At the DFT-PBEsol level, Lu2Cu2S2TeSe in Cm shows a reciprocal of the direction-averaged inverse hole effective mass of 0.272 m0, a shear modulus (VRH average) of 30.00 GPa, an aggregate Young's modulus Y (VRH) of 77.09 GPa, an isotropic Poisson ratio (VRH) of 0.285 and a longitudinal sound velocity vl (polycrystalline) of 3.708 km s⁻¹.

According to DFT-PBEsol, KGaTe2 in I4/mcm has a reciprocal of the direction-averaged inverse hole effective mass of 0.555 m0, a shear modulus (VRH average) of 12.73 GPa, an aggregate Young's modulus Y (VRH) of 31.70 GPa, an elastic modulus C11 of 34.45 GPa and an elastic modulus C12 of 13.74 GPa.

At the DFT-PBEsol level, Pb3CdS4 in R-3m shows a reciprocal of the direction-averaged inverse hole effective mass of 0.281 m0, a shear modulus (VRH average) of 26.53 GPa, an aggregate Young's modulus Y (VRH) of 70.12 GPa, an elastic modulus C11 of 96.18 GPa and an elastic modulus C12 of 49.46 GPa.

At the DFT-r2SCAN level, Ca2AuO2Br in R-3m (remark: doubtful) shows a reciprocal of the direction-averaged inverse hole effective mass of 7.323 m0.